Simulation summary

SiO2(101) (α-cristobalite, 4.9 single silanols/nm²), band of the torsion of OH bonded to Si (one mode per cell) at the reacting site before the step O-MoCl4* + N2H4 → O-MoCl3(NHNH2)* + HCl (earlier: MoCl5 binds at O-H and loses Cl as HCl), lateral cell size 1.6 nm² by rev-vdW-DF2 (remark: not checked against measurements) -> IR band intensity per simulation cell (electric field along the surface normal) 5.8 km/mol
otherwise H-covered Si(110), band of the Ge-Si stretch of SiH bonded to two Cl and Ge (one mode per cell) at the reacting site after the step SiH2Cl2(g) → SiHCl2* + H* (at two bonded surface atoms (bare Ge and bare Ge)), 1.3 nm² cell by r²SCAN+rVV10 (remark: not checked against measurements; the product may have lower forms) -> IR band intensity per simulation cell (electric field along the surface normal) 0.1 km/mol
β-Si3N4(0001) covered with NH2 (6.0 nm⁻²) and NH (6.0 nm⁻²), band of the Si-N stretch of NH2 bonded to Hf and Si (mixed with the Si-N stretch of NH bonded to Hf and Si; symmetric Si-N stretch of N bonded to Hf and two Si; the higher in wavenumber of 2 such; 2 modes per cell) at the reacting site after the step N-H* + N-HfCl3* → (N)2HfCl2* + HCl (earlier: HfCl4 binds at N-H and loses Cl as HCl), lateral cell size 1.5 nm² by r²SCAN+rVV10 (remark: not checked against measurements; the product may have lower forms) -> IR band intensity per simulation cell (electric field along the surface normal) 41 km/mol